Relaxed structures from a DFT study of the gas-phase protolysis Pt(CH2CHCH2)2 + CH3C(O)OH → Pt(CH2CHCH2)(CH3C(O)O) + CH3CHCH2

They can include metastable forms and fragments. Learned potentials proposed many of the starting structures.

The products' complex (8 C, 14 H, 2 O and 1 Pt atoms, singlet), relaxed in ωB97X-D3(BJ):
25
pbc="F F F"
Pt 0.609 0.016 0.355
C -0.405 1.492 1.581
H 0.269 2.322 1.812
H -0.784 0.919 2.433
C -1.057 1.431 0.353
H -1.93 0.774 0.28
C -0.918 2.459 -0.739
H -0.023 3.082 -0.596
H -1.802 3.119 -0.746
C 2.228 1.216 -0.222
H 2.436 2.159 0.294
H 2.154 1.3 -1.314
C 2.736 0.009 0.354
H 3.209 0.027 1.342
C 2.274 -1.213 -0.196
H 2.461 -2.149 0.337
H 2.121 -1.302 -1.278
C -2.257 -3.012 -0.325
H -2.624 -3.269 -1.326
H -1.779 -3.892 0.133
H -3.099 -2.725 0.324
C -1.254 -1.878 -0.4
O -0.83 -1.445 0.747
O -0.875 -1.409 -1.478
H -0.859 1.972 -1.724

The products' complex (8 C, 14 H, 2 O and 1 Pt atoms, singlet), relaxed in ωB97X-D3(BJ):
25
pbc="F F F"
Pt -0.143 0.653 -0.222
C -1.548 1.058 -1.725
H -2.296 0.258 -1.648
H -1.224 1.282 -2.746
C -1.57 2.129 -0.777
H -1.159 3.109 -1.044
C -1.773 1.784 0.583
H -2.477 0.985 0.843
H -1.588 2.528 1.362
C 1.569 0.353 -1.523
H 2.4 0.818 -0.985
H 1.358 0.74 -2.525
C 1.098 -0.898 -1.135
H 1.574 -1.366 -0.266
C 0.291 -1.817 -2.013
H 0.936 -2.619 -2.409
H -0.152 -1.279 -2.863
C 1.004 -0.938 3.52
H 2.093 -1.051 3.419
H 0.824 -0.097 4.208
H 0.56 -1.85 3.938
C 0.383 -0.614 2.175
O 0.982 0.323 1.505
O -0.623 -1.198 1.762
H -0.516 -2.294 -1.435
